Calculated properties

When Ba3Li2ZnCd3Ga6 (C2) is calculated with HSE06, the theoretical band-gap energy is 0.00 eV.

When a (1 0 0) slab of MgBeSn2As4 (I-4) (film 5.8 angstroms in thickness) is calculated with HISS, the theoretical band-gap energy is 1.17 eV.

We ran r2SCAN+SOC on a (0 0 1) slab of La3IrPt (C2/m) (film 9.4 angstroms in thickness) and found that its theoretical band-gap energy is 0.00 eV.

We ran vdW-DF3-opt2 on a (1 0 0) slab of Au3AgSn2 (Cmcm) (film 12.0 angstroms in thickness) and found that its theoretical band-gap energy is 0.00 eV.